First-principles data

With SCAN, we obtain for In7AlP8 (F-43m) a computed electronic band gap of 1.22 eV.